Computed values

Crystal & Space group & Functional & Remark & Result \\
\hline
La3Zn4Si4 & Immm & r2SCAN & - & orbital-resolved DOS at EF for La 5d (eV⁻¹ per La atom) 0.73; orbital-resolved DOS at EF for La 4f (eV⁻¹ per La atom) 0.060; orbital-resolved DOS at EF for Zn 3d (eV⁻¹ per Zn atom) 0.010; orbital-resolved DOS at EF for Si 3p (eV⁻¹ per Si atom) 0.13 \\
Sc2HfRh3Si3 & Amm2 & r2SCAN & metallic, and in good metals electrons carry most of the heat & K/μ 1.94; P-wave velocity VP 6.19 km/s; sound velocity vT (shear mode) 3.42 km/s; mean acoustic wave velocity 3.81 km/s; Debye temperature θD 453 K; κ_min 1.2 W m⁻¹ K⁻¹ \\
HfVB4 & P6/mmm & r2SCAN & - & 5d orbital population per Hf atom (occupied states) 3.0; occupied Hf 5d band centre relative to EF -4.55 eV; 3d orbital population per V atom (occupied states) 3.9; occupied V 3d band centre relative to EF -3.35 eV; 2p orbital population per B atom (occupied states) 2.5; occupied B 2p band centre relative to EF -5.86 eV \\
Pd12Cu3Sn & P4/mmm & r2SCAN & - & maximum ρλ over the transport axes 11.6 ×10⁻¹⁶ Ω m² \\